CsAsH in C2/m, V_As×, 54-atom cell, from the pure elements by r2SCAN+D3(BJ) → E_form 2.13 eV
Na₂PbMnCl₆ in R3, S_Cl (site 1 of 2), 1 in 24 by DFT-r2SCAN → ΔE_sub 2.54 eV
Mo3Al2C in P4132, (001) surface, 3.4 Å film by DFT-PBEsol → work function 4.27 eV
(001)-oriented YbPtGe surface in Pnma, 11.2 Å film by DFT-HSE06 → work function 2.84 eV
BaLuCuS3 in Cmcm by DFT-PBEsol → V/N 21.6 Å³ per atom
VMnCo₄Ga₂ in R-3m, v_Ga×, 32-atom cell by DFT-PBEsol → density of states N(E) averaged over approximately EF ± 0.4 eV 0.646 states/eV per atom, spin polarization near the Fermi level 49.48 %, cell spin magnetic moment 21.08 μB, maximum atom-resolved spin moment 3.028 μB
Y₂CuTe in Cmcm by PET-OMat-S (machine-learned potential) → formation energy -0.78 eV per atom
Hf4Zr3C2N5 in I4mm by DFT-PBEsol → formation energy -1.68 eV per atom
MgBe₂Te₃ in Cc by mBEEF (remark: doubtful: it includes the strain energy of another functional's geometry) → formation energy -0.62 eV per atom
Pt2Au19Cu14 in P-1, middle pair by r2SCAN+SOC (remark: doubtful: it includes the strain energy of another functional's geometry) → defect pairing energy (negative when pairing is favourable) 0.025 eV
MgAs₂ in I4₁22, Sc_Mg, 1 in 8 by DFT-r2SCAN → lattice parameter a 7.976 angstrom, unit cell dimension c 4.560 angstrom, avg. dopant–NN distance (4 neighbors) 2.692 angstrom, ΔV/V (per-atom volumes) -0.145 %
Ni₃Cu₂Al in C2/m by DFT-PBEsol → density of states N(E) averaged over approximately EF ± 0.4 eV 0.494 states/eV per atom